DFT results

According to r²SCAN+U, the (010) surface of Ti2VO4 (space group Fdd2) (ending in 2 O over Ti2V, from the bulk band edges) has an electron affinity of 3.4 eV. According to DFT-HSE06, a (100)-oriented surface of kononovite (NaMg(SO4)F) (top layer O, then O and NaMgSF, from the bulk band edges) has an electron affinity of 0.8 eV. At the DFT-HSE06 level, a (110)-oriented surface of monoclinic LiAlSi2O6 (space group C2/c, #15) (top layer O, then AlO, from the bulk band edges) shows an electron affinity of 1.6 eV. According to DFT-HSE06, a (11-20)-oriented surface of hexagonal Ba3InCl3F6 (space group P63/m, #176) (top layer Cl, then BaCl and BaF2, from the bulk band edges) has an electron affinity of 1.8 eV. At the DFT-r2SCAN level, the (001) surface of T-YTaO4 (space group I41/a) (ending in 2 O over YTa, from the bulk band edges) shows an electron affinity of 2.9 eV. At the DFT-r2SCAN level, the (001) surface of LiSrP3O9 (space group P-1) (ending in O over O and Sr, from the bulk band edges) shows an electron affinity of 1.7 eV. At the DFT-HSE06 level, a (010)-oriented surface of triclinic Mg2V2O7 (top layer O, then O, O and Mg2V, from the bulk band edges) shows an electron affinity of 4.4 eV. At the DFT-HSE06 level, the (011) surface of YPO4 (space group P21/c) (ending in O over O and YP, from the bulk band edges) shows an electron affinity of 0.9 eV. According to DFT-HSE06, a (001)-oriented surface of tetragonal MgCdTe2 (space group P-4m2, #115) (top layer a half-occupied layer of Cd, then Te, from the bulk band edges) has an electron affinity of 3.6 eV. At the DFT-HSE06 level, a (100)-oriented surface of monoclinic Sr2Ni(PO4)2 (space group P21/c, #14) (top layer SrO, then O, from the bulk band edges) shows an electron affinity of 1.2 eV. According to DFT-r2SCAN, a (100)-oriented surface of tetragonal Ba4Hf3O10 (space group I4/mmm, #139) (top layer Ba4Hf3O10, then Ba4Hf3O10, from the bulk band edges) has an electron affinity of 0.5 eV. At the r²SCAN+rVV10 level, the (010) surface of beta-TeO2 (space group Pbca) (ending in O over Te, O and O, from the bulk band edges) shows an electron affinity of 4.1 eV.